First-principles data

* SiH₂ on (1×1)-H/Ru(0001), H at fcc sites, adsorbed without dissociation, 0.99/nm²: r2SCAN+rVV10 (remark: not checked against measurements; a bond of the surface opens) E_slab+ads − E_slab − E_ads,free -3.37 eV
* NH₃ on the bare Si(111) (2×2) adatom–rest-atom surface, adsorbed without dissociation, 0.65/nm²: RPBE-D3//r2SCAN+rVV10 (remark: the same calculation in r2SCAN+rVV10 missed its lab check) E_slab+ads − E_slab − E_ads,free -0.61 eV
* MeNH2 adsorbed on hydroxylated monoclinic ZrO2(-111), with 4.5 bridging OH per nm², coverage 0.75 per nm², intact: HSE06-D3//r2SCAN+rVV10 (remark: not checked against measurements; a bond of the surface opens) E_slab+ads − E_slab − E_ads,free -1.45 eV
* adsorbed O₃ on Rh(111) with preadsorbed O at 6.0 atoms/nm², surface cell area 1.01 nm²: optB88-vdW//rev-vdW-DF2 (remark: the same calculation in rev-vdW-DF2 missed its lab check on clean surfaces; an adsorbed state may be short-lived; it may split as it lands) chemisorption or physisorption energy (negative if bound) -2.32 eV
* H2O adsorbed on bare InP(110), coverage 0.68 per nm², intact: RPA@PBEsol//r2SCAN+rVV10 (remark: this method missed its lab check) E_slab+ads − E_slab − E_ads,free -0.76 eV
* GeH₄ at the OH-terminated 4H-SiC(0001) surface, one OH per topmost Si, adsorbed without dissociation, 1.02/nm²: ωB97M-V//r2SCAN+rVV10 (remark: not checked against measurements; an idealized termination) E_slab+ads − E_slab − E_ads,free -0.22 eV
* adsorbed MoCl₅ on Si-terminated Mo₃Si(110): RPBE//rev-vdW-DF2 (remark: the same calculation in rev-vdW-DF2 missed its lab check) chemisorption or physisorption energy (negative if bound) -2.01 eV, formation energy (reference species: Mo(s), HCl(g), H₂(g)) -2.50 eV
* CH₄/Co(0001) adsorption system: optB88-vdW//rev-vdW-DF2 (remark: the same calculation in rev-vdW-DF2 missed its lab check) chemisorption or physisorption energy (negative if bound) -0.17 eV
* Co2(CO)8 adsorbed on α-cristobalite SiO2(101) with 4.9 single silanols per nm², coverage 0.61 per nm², intact: rev-vdW-DF2//r2SCAN+rVV10 (remark: the same calculation in r2SCAN+rVV10 missed its lab check) E_slab+ads − E_slab − E_ads,free -0.52 eV
* SiCl₄/Mo(110) adsorption system: RPBE//rev-vdW-DF2 (remark: the same calculation in rev-vdW-DF2 missed its lab check) chemisorption or physisorption energy (negative if bound) 0.55 eV, E_f [HCl(g)/SiH₄(g)/H₂(g) reference] -2.20 eV
* HCOOH adsorbed on TiN(111), with a full layer of O in the places of the next N, and H on one O in three, coverage 1.08 per nm², intact: rev-vdW-DF2 (remark: not checked against measurements; an idealized termination) E_slab+ads − E_slab − E_ads,free -0.88 eV
* Zr(NEtMe)4 adsorbed on bare Cu(111), coverage 0.67 per nm², intact: vdW-DF2 (remark: the same calculation in r2SCAN+rVV10 missed its lab check) E_slab+ads − E_slab − E_ads,free -0.92 eV
* PH₃/Ge(100) adsorption system, bare p(2×2) substrate with buckled dimers, adsorbed without dissociation, 0.78/nm²: rev-vdW-DF2//r2SCAN+rVV10 (remark: the same calculation in r2SCAN+rVV10 missed its lab check) E_slab+ads − E_slab − E_ads,free -0.83 eV
* GaEt3 adsorbed on bare anatase TiO2(101), coverage 0.86 per nm², intact: HSE06-D3//r2SCAN+rVV10 (remark: not checked against measurements) E_slab+ads − E_slab − E_ads,free -1.57 eV
* TaCl₅/fluorinated m-HfO₂(1̄11) (18.3 F nm⁻²), adsorbed without dissociation, 0.76/nm²: HSE06-D3//r2SCAN+rVV10 (remark: not checked against measurements; partly dissociated, with a bond stretched by over 18%; the surface is metastable, as it has a lower form; a bond of the surface opens) E_slab+ads − E_slab − E_ads,free -1.39 eV
* CoCp2 adsorbed on bare AlN(10-10), adsorbed without dissociation, 1.08/nm²: HSE06-D3//r2SCAN+rVV10 (remark: not checked against measurements; partly dissociated, with a bond stretched by over 18%; a dense layer's value rather than a lone molecule's; at best metastable, as a reacted form is lower in r2SCAN+rVV10) E_slab+ads − E_slab − E_ads,free -2.27 eV
* acetylacetone (enol) adsorbed on Si0.5Ge0.5(100), with OH on each dimer's Si and H on its Ge, on alternate sides of the row, coverage 0.82 per nm², intact: RPBE-D3//r2SCAN+rVV10 (remark: not checked against measurements; one random arrangement of the alloy; at best metastable, as a reacted form is lower in r2SCAN+rVV10) E_slab+ads − E_slab − E_ads,free -0.76 eV
* WCl₆ on bare alpha-Al₂O₃(0001), adsorbed without dissociation, 0.73/nm²: RPBE-D3//r2SCAN+rVV10 (remark: not checked against measurements; at best metastable, as a reacted form is lower in r2SCAN+rVV10) E_slab+ads − E_slab − E_ads,free -1.01 eV
* cyclo[CH(CH2CH3)CH2CH2CH2CH2] adsorbed on Al-terminated RuAl(100): RPBE//rev-vdW-DF2 (remark: the same calculation in rev-vdW-DF2 missed its lab check) chemisorption or physisorption energy (negative if bound) 0.22 eV, ΔE_form (ref. CH₄(g) and H₂(g)) 5.89 eV
* TiCl₄ adsorption on the bare tetragonal-phase SrTiO₃(001) slab, SrO termination, adsorbed without dissociation, 0.83/nm²: RPBE-D3//r2SCAN+rVV10 (remark: not checked against measurements; the real surface's reconstruction is left out; a bond of the surface opens) E_slab+ads − E_slab − E_ads,free -4.27 eV
* NO adsorbed on the Si-terminated (101̄1) surface of hexagonal MoSi₂: rev-vdW-DF2 (remark: this method missed its lab check; some starts fell apart, so it may be short-lived) chemisorption or physisorption energy (negative if bound) -2.49 eV, E_f [NH₃(g)/H₂O(g)/H₂(g) reference] 1.72 eV
* AlCl₃ on dimer-reconstructed diamond(100) (2×1) with a single H on each dimer atom, adsorbed without dissociation, 0.99/nm²: HSE06-D3//r2SCAN+rVV10 (remark: not checked against measurements; counts from the monomer, though the vapour can be largely dimers) E_slab+ads − E_slab − E_ads,free -0.53 eV
* CHF₃ on a suspended single layer of WSe₂, adsorbed without dissociation, 0.66/nm²: r2SCAN+rVV10 (remark: not checked against measurements) E_slab+ads − E_slab − E_ads,free -0.19 eV
* adsorbed CH₃CCH on Si-terminated NiSi₂(111): optB88-vdW//rev-vdW-DF2 (remark: the same calculation in rev-vdW-DF2 missed its lab check) chemisorption or physisorption energy (negative if bound) -1.76 eV, ΔE_form (ref. CH₄(g) and H₂(g)) 3.01 eV
* tBuOH adsorbed on β-Si3N4(0001) with 6.0 NH2 and 6.0 NH per nm², coverage 0.67 per nm², intact: RPBE-D3//r2SCAN+rVV10 (remark: not checked against measurements) E_slab+ads − E_slab − E_ads,free -0.65 eV
* CO adsorbed on Co/Si-terminated CoSi(100) precovered with 15.4 Si per nm², 1.17 nm² cell: optB88-vdW//rev-vdW-DF2 (remark: the same calculation in rev-vdW-DF2 missed its lab check on clean surfaces) chemisorption or physisorption energy (negative if bound) -0.85 eV, shift in adsorption energy vs. the clean surface (positive if weaker) 1.19 eV
* HF adsorbed on fluorinated bixbyite Y₂O₃(111) with 3.1 bridging F per nm², adsorbed without dissociation, 0.52/nm²: HSE06-D3//r2SCAN+rVV10 (remark: not checked against measurements; at best metastable, as a reacted form is lower in r2SCAN+rVV10) E_slab+ads − E_slab − E_ads,free -1.12 eV
* CO on an otherwise clean Pt(111) surface, adsorbed without dissociation, 0.94/nm²: r2SCAN+rVV10 (remark: this method missed its lab check) E_slab+ads − E_slab − E_ads,free -2.11 eV
* InEt3 adsorbed on hydroxylated wurtzite ZnO(0001), with 5.6 bridging OH per nm², adsorbed without dissociation, 0.92/nm²: HSE06-D3//r2SCAN+rVV10 (remark: not checked against measurements; the slab has an unscreened polarization field; at best metastable, as a reacted form is lower in r2SCAN+rVV10; a bond of the surface opens) E_slab+ads − E_slab − E_ads,free -1.88 eV
* SiMeCl3 adsorbed on bare NiSi(010), in the setting Pnma, whose b is the shortest axis, adsorbed without dissociation, 0.89/nm²: rev-vdW-DF2 (remark: not checked against measurements; may include a relaxation of the slab itself; the thin slab distorts; the surface is metastable, as it has a lower form; at best metastable, as a reacted form is lower in r2SCAN+rVV10) E_slab+ads − E_slab − E_ads,free -1.18 eV
* N(CH3)3 adsorbed on Al-terminated Al3Ta(110): optB88-vdW//rev-vdW-DF2 (remark: the same calculation in rev-vdW-DF2 missed its lab check) chemisorption or physisorption energy (negative if bound) -1.14 eV, E_f [CH₄(g)/NH₃(g)/H₂(g) reference] 1.48 eV
* HfCp(NMe2)3 adsorbed on a free monolayer of MoS2, adsorbed without dissociation, 0.72/nm²: r2SCAN+rVV10 (remark: not checked against measurements) E_slab+ads − E_slab − E_ads,free -0.75 eV